A neutral N-on-C antisite defect in Hf$_{4}$CN$_{3}$ (Pm$\bar{3}$m) (32-atom cell, from the pure elements) was studied in GGA-PBE, where its formation enthalpy equals -1.09 eV.
Within LDA, the neutral Ga vacancy in GaScMgO$_{4}$ (Imma) (28-atom cell) is found to have a total spin magnetic moment of the cell of 3 μB and a largest single-site spin moment (m$_{max}$) of 0.285 μB.
Within GGA-PBE, a (100) slab of BaSi (barium monosilicide) (about 8 Å thick, with Ca for the outermost Ba) is found to have a nearest-neighbor distance averaged over all atoms of 2.824 Å, a thickness between the outermost atoms of 4.655 Å and a nearest-neighbor distance between a substituted site and the rest of the film of 3.070 Å.
The neutral Si vacancy (site 2 of 2) in ordered Ge$_{0.25}$Si$_{0.75}$O$_{2}$ (P2/m) (48-atom cell, from the pure elements) was studied in MACE-MPA-0 (machine-learned potential), where its formation enthalpy equals 13.16 eV.
Within LDA, SbInSe$_{2}$Te (Cm) (remark: doubtful) is found to have a mean density of states in a window of roughly ±0.4 eV centred on E$_{F}$ of 0.224 states/eV per atom.
a (110)-oriented CoMnHf$_{2}$ surface (P4/mmm) (4.4 Å film) was studied in LDA (remark: doubtful), where its work function φ equals 3.74 eV.
Within GGA-PBE, ordered Mg$_{0.5}$Zn$_{0.5}$Te$_{0.125}$Se$_{0.875}$ (Pm) is found to have a V/N of 26.0 A^3/atom.
Within GGA-PBEsol, a Ta-on-Mo substitution in ordered W$_{0.5}$Mo$_{0.5}$O$_{3}$ (P4cc) (1 in 4) is found to have a substitution energy of -1.13 eV.
Within GGA-PBEsol, a (010)-oriented Sn$_{3}$Ge$_{3}$SeS$_{2}$Te$_{3}$ surface (Cm) (6.2 Å film) is found to have a γ$_{surf}$ of 0.41 J m⁻².
Within PET-MAD-S 1.6 (machine-learned potential), CaAlAs (P3m1) is found to have a lowest Γ-point phonon frequency excluding acoustic modes (imaginary reported as negative) of 163.1 cm^-1.
VTaO4 (Cmmm) was studied in GGA-PBE, where its cell parameter a equals 6.617 Å, its b equals 6.742 Å, its lattice parameter c equals 3.036 Å, its density equals 7.255 g/cm^3, its nearest-neighbor distance averaged over all atoms equals 2.003 Å and its smallest interatomic separation equals 1.996 Å.
Within GGA-PBE, Zr substituting for Al in YAl2N3 (P-3m1) (1 in 8) is found to have a cell parameter a of 3.123 Å, a lattice parameter c of 7.700 Å, an average of the 6 shortest interatomic distances from the doping site of 2.212 Å and a relative change in volume per atom of 3.094 %.
Within PBE+D3(BJ), a two-dimensional structure of 3R-molybdenum diselenide (1 layer) is found to have a CBM depth below vacuum of 3.74 eV.
ZrSi$_{2}$N$_{4}$ (P2$_{1}$/m) was studied in r²SCAN (remark: doubtful), where its m$_{e}$* equals 1.74 m₀.
Within GGA-PBE, a Nb-on-Ti substitution in cubic strontium titanate (Pm$\bar{3}$m) (1 in 8) is found to have a cell parameter a of 3.957 Å, an average of the 6 shortest interatomic distances from the doping site of 1.983 Å and a relative change in volume per atom of 1.250 %.
A neutral In-on-Se antisite defect in beta-indium monoselenide (32-atom cell, Se-rich) was studied in PBE+D3(BJ), where its formation enthalpy equals 3.52 eV.